w-Ga0.75Sc0.25N:Lu with Lu at 2.08% of cation sites, relaxed lattice parameters and positions (zero stress), one Ga35Sc12LuN48 SQS, no configurational averaging by HSE06 on r²SCAN+rVV10 geometries (remark: this method missed its lab check) -> calculated electronic band gap (counting any defect levels) 3.64 eV
gas-phase ion-pair formation e⁻ + CuCp(N2) → Cu(N2)⁺ + Cp⁻ + e⁻ by r²SCAN-D4//ωB97X-D3(BJ) (remark: not checked against measurements) -> 0 K thermochemical limit for the reaction 9.05 eV
amorphous indium gallium zinc oxide with an atomic ratio of In:Ga:Zn = 2:3:1, O atom (bonded to 2 In and 2 Ga at 1.84 to 2.53 Å), sample 1, generated by quenching, no defect introduced by r²SCAN (remark: such values missed their lab check; a learned potential made the glass) -> nuclear quadrupole coupling constant C_Q of ¹⁷O 3.89 MHz, η (EFG) 0.68
monoclinic HfO2, substitutional lanthanum impurity at the hafnium site adjacent to an oxygen-site vacancy, O site, CN = 3 (Hf), d_avg = 2.08 Å, M = 0 μB (q = -1), 1 μB (q = -2) by HISS (remark: such barriers missed their lab check, and real ones can be far lower) -> classical barrier for electron capture at charge state -1 (configuration-coordinate diagram) 0.08 eV, ΔEb for e⁻ capture (Marcus), initial charge state -1 0.08 eV
reaction MoO2(acac)2* → MoO2(CH3C(O)CC(CH3)O)(acac)* + H* on Mo(110), acac: acetylacetonate by RPBE//rev-vdW-DF2 (remark: this method puts whole depositions too far uphill; close to its periodic image, so may depend on the cell's size) -> ΔrE for separately adsorbed species 0.07 eV
the reaction Ti(N(CH3)2)4(g) + 3/2 [AlI3]2(g) + 5/2 H2(g) → Al3Ti(s) + 4 CH3NCH2(g) + 9 HI(g) by optB88-vdW//rev-vdW-DF2 (remark: this method missed its lab check, putting depositions too far uphill) -> reaction energy (electronic) 15.54 eV, ΔG at 200 °C with each gas at 1 bar 9.07 eV, ΔG at 300 °C with each gas at 1 bar 7.92 eV, ΔG at 400 °C with each gas at 1 bar 6.78 eV
dissociation of adsorbed SiCl into adsorbed Cl and Si on Ni(111) by r²SCAN+rVV10//rev-vdW-DF2 (remark: the same calculation in rev-vdW-DF2 missed its lab check) -> activation energy from the adsorbed reactant 0.59 eV
am-InGaZnO4, In atom (neighbours O at 2.13, 2.13, 2.18, 2.21 and 2.21 Å; H at 2.44 Å; nearest metal Zn at 3.13 Å; 1.96 Å from the defect) at an O vacancy holding one H (charge 0; as H on metal; the missing O was bonded to 3 In and 1 Ga; nearest metals Ga at 1.7 Å, In at 2.0 Å, In at 2.3 Å, In at 2.5 Å and Ga at 3.4 Å) by r²SCAN (remark: a learned potential made the glass; this form is never the stable one in HSE06) -> s-projected atomic spin population (PAW sphere) 0.009 electrons, p-orbital spin population in the atom's PAW sphere 0.005 electrons, d-orbital spin population in the atom's PAW sphere 0.001 electrons
wurtzite AlN with Lu on 8.33% of the cation sites, (0001) film at -1% biaxial strain, one quasi-random Al44Lu4N48 cell, single domain by r²SCAN+rVV10 (remark: not checked against measurements) -> elastic constant C11 383 GPa, elastic constant C12 155 GPa, elastic constant C13 120 GPa, elastic constant C33 355 GPa, elastic constant C44 108 GPa
B interstitial at the coincidence-lattice interface between Si-terminated CoSi2(111) and Ti(0001), ground-state site, 1 solute atom / 0.86 nm², 7:12 surface-cell match, in-plane rotation 10.9°, strain in Ti -2.2% and -2.2% by r²SCAN (remark: an idealized interface, with no sites tried inside the Ti; the partner has distorted; the host has moments that may be an artifact; the interface was relaxed in a higher electronic state) -> smallest B-Ti spacing around the B solute 2.19 Å, smallest B-Si spacing around the B solute 2.21 Å, atomic volume of the B solute (Voronoi) 11.0 Å^3
amorphous Al2O3 on amorphous InGaZnO4, O atom (bonded to 1 Ga at 1.87 Å, 2 Zn at 2.04 to 2.17 Å and 1 In at 2.17 Å; 3.5 Å from the defect's centre; 4.1 Å into the amorphous InGaZnO4 from the interface) at interstitial H (charge +1; 4.7 Å into the amorphous InGaZnO4 from the interface) in a stack by PBEsol ΔSCF on HSE06 geometries (remark: atoms' shifts narrowly missed their lab check; one small model of the interface; includes a wider rearrangement of the stack) -> final-state (screening) contribution to the O 1s binding energy shift relative to the same atom in the defect-free structure -0.02 eV
isolated neutral Ni–Hf atom pair, lowest-energy state found, with respect to the isolated atoms by scalar-relativistic ωB97M-V (remark: not checked against measurements) -> interatomic potential energy U(r) at r = 0.3 Å 10958.1 eV, interatomic potential energy U(r) at r = 0.35 Å 7228.3 eV, interatomic potential energy U(r) at r = 0.4 Å 4860.2 eV, interatomic potential energy U(r) at r = 0.45 Å 3373.7 eV, interatomic potential energy U(r) at r = 0.5 Å 2408.9 eV, interatomic potential energy U(r) at r = 0.6 Å 1289.2 eV
BF3 adsorbed on Si-CH3-terminated a-SiO2 (4.1 Si-CH3 nm⁻²), coverage 0.69 per nm², reacted: split into BCH3F2 (with CH3 from the surface, unbound) and F (on Si), 1 B-F bond opened by RPBE-D3//r²SCAN+rVV10 (remark: not checked against measurements; one small patch, and a learned potential made the glass; other products may be lower) -> energy change on reactive adsorption of the gas-phase molecule (negative if exothermic) -0.68 eV
La5Ru2 (C2/c, #15), relaxed using the r2SCAN functional, b the shortest axis and a the longest by HSE06 + Boltzmann transport with a constant relaxation time (remark: the same calculation in r2SCAN missed its lab check on Hall coefficients for a constant mean free path) -> direction-averaged initial slope dρ_H/dB of the ordinary Hall resistivity at 295 K (negative if electron-like) -3.50 ×10⁻¹⁰ m³/C
the gas-phase dissociative ionization e⁻ + CClBr → CCl⁺ + Br + 2 e⁻ by PBE0-D3(BJ)//ωB97X-D3(BJ) -> 0 K thermochemical limit for the reaction 11.75 eV
Cl-covered Si(001)-2×1, strained by −3.0% in its plane, reaction GeH4(g) + Cl* → H* + GeH3Cl(g) (exchange with a surface group; the two bonds swap partners) at a surface Si atom, 2.22 nm² surface cell by transition-state theory on RPBE//r²SCAN+rVV10 (remark: not checked against measurements) -> decadic logarithm of the rate per available site in 1/s, from the gas phase over the barrier, at 1 Torr and 400 °C -14.8, decadic logarithm of the rate per available site in 1/s, from the gas phase over the barrier, at 1 Torr and 600 °C -10.7, decadic logarithm of the rate per available site in 1/s, from the gas phase over the barrier, at 1 Torr and 800 °C -8.0, decadic logarithm of the rate per available site in 1/s, from the gas phase over the barrier, at 1 Torr and 1000 °C -6.2
CH3CHCH* → CH3CCH* + H* on Ru(10-11) by optB88-vdW//rev-vdW-DF2 (remark: the same calculation in rev-vdW-DF2 missed its lab check) -> activation energy from the adsorbed reactant 0.23 eV
Σ55 (9-52)[11-2] symmetric tilt grain boundary in bcc W by GGA-PBEsol (remark: the same calculation in r2SCAN missed its lab check) -> specific grain boundary energy 2.788 J/m^2
the aqueous equilibrium [BF(OH)2(H2O)] ⇌ [BF(OH)3]⁻ + H⁺ by r²SCAN-D4/SMD//B3LYP-D4 with 12 explicit outer waters (remark: the same calculation in ωB97M-V/SMD missed its lab check; the method's mean absolute error on like measurements is 2.6 log units) -> −log Ka at 25 °C 2.4
the reaction 3 Ir(CH2CHCH2)3(g) + 5 SiH3CH3(g) → Ir3Si5(s) + 9 CH3CHCH2(g) + 5/2 C2H4(g) + 11/2 H2(g) by r²SCAN+rVV10//rev-vdW-DF2 (remark: this method missed its lab check, putting depositions too far uphill) -> reaction energy (electronic) -7.87 eV, ΔG at 200 °C with each gas at 1 bar -14.31 eV, ΔG at 300 °C with each gas at 1 bar -15.61 eV, ΔG at 400 °C with each gas at 1 bar -16.91 eV
layered hexagonal GaN co-doped with 25 cat% Mg and 12.5 cat% Ta, held flat, relaxed lattice parameters and positions (zero stress), one Ga30Mg12Ta6N48 SQS, no configurational averaging by DFT-LDA (remark: not checked against measurements) -> unit-cell parameter a 3.398 Å, lattice parameter c 4.459 Å
gaseous FeCpH(CO)2, name: dicarbonyl(cyclopentadienyl)hydridoiron by ωB97X-D3(BJ) -> largest C–Fe–H bond angle 84 deg, Cp–Fe–H bond angle 121 deg
ZrF3(OH2) + F channel of gas-phase ZrF4(OH2) dissociation by ωB97M-V//ωB97X-D3(BJ) (remark: not checked against measurements) -> bond dissociation energy at 0 K 6.73 eV
the gas-phase reaction CHF3 → CF3 + H by a collision-limit estimate on CCSD(T)//PBE0-D3(BJ) (remark: not checked against measurements) -> log10 of an upper bound on the high-pressure rate constant in s⁻¹ at 200 °C -32.4, log10 of an upper bound on the high-pressure rate constant in s⁻¹ at 300 °C -23.8, log10 of an upper bound on the high-pressure rate constant in s⁻¹ at 400 °C -17.7
amorphous indium gallium zinc oxide with an atomic ratio of In:Ga:Zn = 1:3:2, Ga atom (bonded to 4 O at 1.81 to 1.88 Å), sample 1, generated by quenching, no defect introduced by LAK on r²SCAN geometries (remark: such values missed their lab check; a learned potential made the glass) -> ⁷¹Ga quadrupolar coupling constant C_Q 11.6 MHz
wurtzite AlN (P63mc, #186), substitutional boron impurity at the aluminum site adjacent to a nitrogen self-interstitial, most stable geometry for each charge state by r²SCAN (remark: not checked against measurements) -> lowest of the three principal elastic dipole components, charge -1, Fermi level pinned to the VBM (positive = lattice dilation) -8.1 eV, median eigenvalue of Pij for q = -1 and EF = Ev (positive = lattice expansion) -1.9 eV, maximum eigenvalue of the elastic dipole tensor Pij for q = -1 and EF = E_VBM (positive = expansive) 14.1 eV
surface reaction CHCC_ads → CH_ads + C2_ads on RuAl(100), Al termination by rev-vdW-DF2 (remark: this method missed its lab check) -> activation energy from the adsorbed reactant 1.91 eV
BN(C(CH3)(NCH3))(CH3) adsorbed on Cu(111) by optB88-vdW//rev-vdW-DF2 (remark: the same calculation in rev-vdW-DF2 missed its lab check) -> formation energy ΔEf with respect to gaseous BH3, NH3, CH4 and H2 2.72 eV
hydroxylated alpha-phase Al2O3 (0001) with 15.3 × 10¹⁴ bridging OH groups per cm², C atom (in C6H15O3Si; bonded to 3 H and C; one of 3 alike) of the adsorbed product of the step O-H* + Si(OEt)4 → O-Si(OEt)3* + EtOH, adsorbed at a surface density of 0.73 × 10¹⁴ per cm² by r²SCAN ΔSCF on r²SCAN+rVV10 geometries (remark: not checked against measurements; the product may have lower forms) -> core-level C 1s binding-energy shift (relative to C bonded to 3 H and C in gaseous Si(OEt)4) -0.55 eV, initial-state part of the C 1s shift (relative to C bonded to 3 H and C in gaseous Si(OEt)4) 0.16 eV, final-state (screening) part of the C 1s shift (relative to C bonded to 3 H and C in gaseous Si(OEt)4) -0.71 eV
gas-phase reaction Al(iPr-amd)(CH3)2 → Al(CH3)2 + iPr-amd, iPr-amd: N,N'-diisopropylacetamidinate by CCSD(T)//PBE0-D3(BJ) (remark: not checked against measurements) -> ΔrH(298 K) 511.0 kJ/mol
reaction GeH2I2(g) + e⁻ → GeH2I⁺(g) + I(g) + 2e⁻ by ωB97M-V//ωB97X-D3(BJ) (remark: not checked against measurements) -> 0 K thermochemical limit for the reaction 10.30 eV
Rh(CH3C(O)CHC(CH2)O)(acac)2 adsorbed on Rh(111) precovered with 15.9 Si per nm², 1.57 nm² cell, acac: acetylacetonate by optB88-vdW//rev-vdW-DF2 (remark: the same calculation in rev-vdW-DF2 missed its lab check on clean surfaces) -> formation energy relative to Rh(s), CH4(g), H2O(g) and H2(g) 13.88 eV